Computed values

| compound | system | method | remark | E_b relative to isolated H and F atoms (positive if bound), charge state q = -1 before and after binding [eV] |
|---|---|---|---|---|
| O vacancy with added H and F near the interface of monoclinic HfO2(001) on amorphous SiO2 | 0.2 Å from interface 1, on the monoclinic HfO₂ side | HSE06 | one site in one model; includes a wider rearrangement of the stack; not checked against measurements | 8.27 |